{"formula": "Zn3SSeTe", "sg": "Cm", "xc": "GGA-PBE", "lattice constant a [Å]": 13.56, "lattice constant b [Å]": 4.095, "lattice constant c [Å]": 5.763, "density [g/cm³]": 4.983, "mean distance to the nearest neighbour [Å]": 2.435, "β of the conventional cell [°]": 115.1}